First-principles data

| compound | symmetry | system | theory | computed band gap [eV] |
|---|---|---|---|---|
| tetragonal Mo2TaW | P4/mmm, tetragonal | (110) face, 9.0 Å film | HSE06 | 0.00 |
| NbW3Mo8 | Cmmm | (010) surface, 9.4 Å film | BEEF-vdW | 0.00 |
| hexagonal Cu3Ga2Sc | P63/mmc, hexagonal | (10-10) face, 10.7 Å film | HSE06 | 0.00 |
| orthorhombic NbPd2 | Immm, orthorhombic | (010) face, 7.8 Å film | HSE03 | 0.00 |
| CoSbP | P21/c | - | LDA | 0.22 |
| HfCoSi | P4/nmm | (100) surface, 11.1 Å film | HSE06 | 0.00 |
| Pd5CuGa6 | Cmmm | (010) surface, 6.5 Å film | PBEsol | 0.00 |
| rhombohedral Ge3Te4 | R-3m, rhombohedral | - | LDA (VWN) | 0.00 |